r2SCAN gives W2Mo5 (space group C2/m) (at 7.5 GPa) a density of states within about 0.2 eV of the Fermi energy of 0.519 states/eV per atom.
PBEsol predicts that MnFeCo2 (space group P2/m) (+2.4% biaxial strain in the (010) plane, other dimensions held) (remark: doubtful) has a density of states within about 0.2 eV of the Fermi energy of 1.096 states/eV per atom and an E_strained − E_unstrained of 15.23 meV per atom.
PBEsol predicts that TaNb2CP2 (space group Cm) has a density of states within about 0.2 eV of the Fermi energy of 0.616 states/eV per atom.
LDA predicts that W2PtAl5 (space group P4/mmm) has a density of states within about 0.2 eV of the Fermi energy of 0.532 states/eV per atom.
PBE predicts that PtNi3Al4 (space group Pm) has a density of states within about 0.2 eV of the Fermi energy of 0.359 states/eV per atom.
PBEsol+SOC gives a 2D slab of HfTaSe4 (-3% biaxial strain in its plane) a density of states within about 0.2 eV of the Fermi energy of 0.384 states/eV per atom.
PBEsol predicts that TiAl3-type Pd3Ta has a density of states within about 0.2 eV of the Fermi energy of 0.355 states/eV per atom, a mean Fermi velocity ⟨vF⟩ of 5.336 10⁵ m/s, a Hill shear modulus of 100.1 GPa, an aggregate Young's modulus Y (VRH) of 263.7 GPa, a C11 of 322.4 GPa and a C12 of 214.4 GPa.
LAK predicts that Au2PTe3I2 (space group Pm) has a density of states within about 0.2 eV of the Fermi energy of 0.304 states/eV per atom.
PBEsol gives Au2Br3 (space group R-3c) a density of states within about 0.2 eV of the Fermi energy of 0.823 states/eV per atom.
vdW-DF predicts that HfMoPt8 (space group P-1) (+2.4% uniaxial strain along [001], other dimensions held) has a density of states within about 0.2 eV of the Fermi energy of 1.101 states/eV per atom, an E_strained − E_unstrained of 9.015 meV per atom and a tension-positive uniaxial stress of 7.035 GPa.
PBE gives Ni2PtCuAl2 (space group P-4m2) a density of states within about 0.2 eV of the Fermi energy of 0.622 states/eV per atom.
LDA gives Sr2ZrRuO6 (space group P4/mmm) a density of states within about 0.2 eV of the Fermi energy of 0.430 states/eV per atom and a max. atomic spin moment ms of 0.000 Bohr magnetons.
PBEsol predicts that ordered In0.5Ga0.5P (space group R-3m) has a density of states within about 0.2 eV of the Fermi energy of 0.529 states/eV per atom, a mean Fermi velocity ⟨vF⟩ of 7.090 10⁵ m/s, an intraband plasma frequency ωp (isotropic average) of 7.045 eV, an unscreened plasma energy in the basal plane of 7.033 eV, a c-axis Drude plasma frequency of 7.069 eV and a ρ0λ averaged over transport directions of 8.554 10⁻¹⁶ Ω m².
revPBE predicts that TaNb2 (space group Fmmm) has a density of states within about 0.2 eV of the Fermi energy of 1.460 states/eV per atom and a mean Fermi velocity ⟨vF⟩ of 4.625 10⁵ m/s.
r2SCAN gives NiAgIn4 (space group I422) (+1% biaxial strain in the (001) plane, other dimensions held) a density of states within about 0.2 eV of the Fermi energy of 0.453 states/eV per atom, an E_strained − E_unstrained of 2.296 meV per atom and an avg. in-plane stress (+ = tension) of 1.722 GPa.
PBEsol gives TiMoCSi (space group R3m) a density of states within about 0.2 eV of the Fermi energy of 0.786 states/eV per atom and a mean Fermi velocity ⟨vF⟩ of 3.570 10⁵ m/s.
PBEsol predicts that Mn3Fe3Ge2 (space group P-6m2) has a density of states within about 0.2 eV of the Fermi energy of 0.872 states/eV per atom, a spin polarisation in the vicinity of the Fermi level of 13.37 % and a max. atomic spin moment ms of 1.735 Bohr magnetons.
r2SCAN predicts that MgAl (space group R-3m) (on the lattice of InAl) has a density of states within about 0.2 eV of the Fermi energy of 0.406 states/eV per atom and a mean Fermi velocity ⟨vF⟩ of 12.28 10⁵ m/s.
LDA predicts that AsRuO3 (space group R3m) (+1.6% biaxial strain in the (0001) plane, other dimensions held) has a density of states within about 0.2 eV of the Fermi energy of 0.630 states/eV per atom, an E_strained − E_unstrained of 6.440 meV per atom and an avg. in-plane stress (+ = tension) of 5.396 GPa.
WC gives RhPtCuAl (space group F-43m) (at 6 GPa) a density of states within about 0.2 eV of the Fermi energy of 0.682 states/eV per atom and a mean Fermi velocity ⟨vF⟩ of 4.027 10⁵ m/s.
PBE gives PbZnTe2 (space group R-3m) a density of states within about 0.2 eV of the Fermi energy of 0.196 states/eV per atom and a mean Fermi velocity ⟨vF⟩ of 6.034 10⁵ m/s.
LDA gives Ge4C (space group Imma) (on the lattice of Si4C) a density of states within about 0.2 eV of the Fermi energy of 0.180 states/eV per atom.
PBE gives Mn2FeCo (space group Pmm2) (-1% uniaxial strain along [001]) (remark: doubtful) a density of states within about 0.2 eV of the Fermi energy of 1.164 states/eV per atom, a mean Fermi velocity ⟨vF⟩ of 2.702 10⁵ m/s, an E_strained − E_unstrained of 1.339 meV per atom and a tension-positive uniaxial stress of -4.325 GPa.
PBE gives moly disilicide (MoSi2) (space group Fm-3m) a density of states within about 0.2 eV of the Fermi energy of 0.768 states/eV per atom, a mean Fermi velocity ⟨vF⟩ of 4.443 10⁵ m/s and an E − E(P6222) of 801.2 meV per atom.